According to GGA-PBEsol, the (001) surface of Mn2Fe3 (C2/m) (8.8 Å film) has a density of states within about 0.2 eV of the Fermi level of 1.152 states/eV per atom, a spin polarisation near the Fermi level of 27.65 % and a largest spin moment on one atom of 3.299 μB.
At the GGA-PBEsol level, the (001) surface of C54-TiSi2 (d_slab = 8.6 Å) shows a density of states within about 0.2 eV of the Fermi level of 0.770 states/eV per atom.
According to r²SCAN, the (100) surface of Ta5MoC6 (C2/m) (4.7 Å film) has a density of states within about 0.2 eV of the Fermi level of 0.645 states/eV per atom.
At the GGA-PBEsol level, the (001) surface of ordered W0.5Mo0.5 (#74) (d_slab = 4.5 Å) (remark: doubtful) shows a density of states within about 0.2 eV of the Fermi level of 0.823 states/eV per atom.
At the GGA-PBEsol level, the (100) surface of MnP-type NiSi (Pnma) (10.2 Å film) (remark: doubtful: the average over energy may be far from the value at the Fermi level itself, and can even change the other way) shows a density of states within about 0.2 eV of the Fermi level of 0.427 states/eV per atom.
According to GGA-PBEsol, the (100) surface of InAl3As4 (I4/mmm) (13.4 Å film) has a density of states within about 0.2 eV of the Fermi level of 0.522 states/eV per atom.
According to GGA-PBEsol, the (11-20) surface of EuGe2-type CaSi2 (d_slab = 3.9 Å) has a density of states within about 0.2 eV of the Fermi level of 0.354 states/eV per atom.
At the GGA-PBE level, the (100) surface of Ir3Rh (#139) (d_slab = 7.6 Å) shows a density of states within about 0.2 eV of the Fermi level of 1.573 states/eV per atom.
According to GGA-PBEsol, the (110) surface of ordered CoGa0.5Al0.5 (#123) (d_slab = 4.0 Å) has a density of states within about 0.2 eV of the Fermi level of 1.538 states/eV per atom.
At the PBE+D2 level, the (111) surface of K (Im-3m) (12.2 Å film) shows a density of states within about 0.2 eV of the Fermi level of 0.767 states/eV per atom.
At the GGA-PBE level, Ni2In3 (#164) shows a density of states within about 0.2 eV of the Fermi level of 0.336 states/eV per atom.
According to r²SCAN, Zr2AlC MAX phase (P63/mmc) has a density of states within about 0.2 eV of the Fermi level of 0.303 states/eV per atom.
According to WC, the (001) surface of PbBi (Fm-3m) (6.4 Å film) (remark: doubtful) has a density of states within about 0.2 eV of the Fermi level of 0.618 states/eV per atom.
At the r²SCAN level, the (11-20) surface of TiAl (#187) (d_slab = 10.0 Å) shows a density of states within about 0.2 eV of the Fermi level of 0.693 states/eV per atom.
According to PBE+D3(BJ), a sheet of TaSnS2Se2 (Pm) (1 layer) has a density of states within about 0.2 eV of the Fermi level of 0.429 states/eV per atom.
At the optB88-vdW level, ordered Hf0.8Zr0.2N (#71) shows a density of states within about 0.2 eV of the Fermi level of 0.290 states/eV per atom.